Simulation summary

crystal, system, method, remark, quadrupole coupling C_Q of ¹⁷O [MHz], field-gradient asymmetry η
low-density amorphous structure of InGaZnO4 at 4.75 grams per cubic centimetre, "O atom (bonded to 1 Ga and 2 Zn; to 1 In, 1 Ga and 2 Zn without the defect; 3.02 Å from the defect) at an O vacancy (charge 0; the missing O was bonded to 1 In and 2 Zn; nearest metals In at 2.0 Å, Zn at 2.2 Å, Zn at 2.6 Å, Ga at 3.1 Å and Ga at 3.3 Å)", r2SCAN, such values missed their lab check; a learned potential made the glass; includes a lasting rearrangement of the glass, 3.94, 0.22